DFT results

| formula | case | functional | remark | vertical luminescence energy for conduction-band electron capture, initial defect charge +2 [eV] |
|---|---|---|---|---|
| monoclinic hafnium(IV) oxide | La-on-Hf substitution (LaHf), net magnetization 3 μB (q = +2), 2 μB (q = +1) | HISS | the same atoms are lower as another defect; such values missed their lab check | 4.35 |